Computed values

CCHCHC(CH)CHC* + O* → CCHCHC(C)CHC* + OH* on Rh(111); harmonic transition-state theory on r²SCAN+rVV10//rev-vdW-DF2 (remark: the same calculation in rev-vdW-DF2 missed its lab check on barriers; the slab's lower magnetic state isn't used); log10 of the forward rate constant in s⁻¹ (200 °C, per site at unit coverages): -1.6; log10 of the forward rate constant in s⁻¹ (300 °C, per site at unit coverages): 1.1; log10 of the forward rate constant in s⁻¹ (400 °C, per site at unit coverages): 3.0; log10 of the backward rate constant in s⁻¹ (300 °C, per site at unit coverages): 1.2
CHCHCHCHCHO* + O* → CHCCHCHCHO* + OH* on Mo(110); harmonic transition-state theory on rev-vdW-DF2 (remark: this method missed its lab check on barriers); log10 of the forward rate constant in s⁻¹ (200 °C, per site at unit coverages): -2.3; log10 of the forward rate constant in s⁻¹ (300 °C, per site at unit coverages): 0.5; log10 of the forward rate constant in s⁻¹ (400 °C, per site at unit coverages): 2.5; log10 of the backward rate constant in s⁻¹ (300 °C, per site at unit coverages): 3.8